r2SCAN predicts that γ-Nb4N3 (I4/mmm) (anion: N) has a reaction energy for hydrolysis to NH<sub>3</sub> of -0.91 eV per H₂O.